Task: estimate the r²SCAN result for LaCd2SbO6 (space group R3).
Answer: magnetic moment 0.00 μB per atom

Q: What does r2SCAN+rVV10 give for Pd4AuTl2Se2 (space group P4/mmm)?
A: The magnetic moment is 0.00 μB per atom.